Formula & Symmetry & Theory & Remark & Energy of mixing from SiO2 and GeO2 in the P41212 structure [meV/atom] \\
\hline
monoclinic ordered Si0.75Ge0.25O2 & C2 & PBE+D3 & doubtful: it includes the strain energy of another functional's geometry & 3.989 \\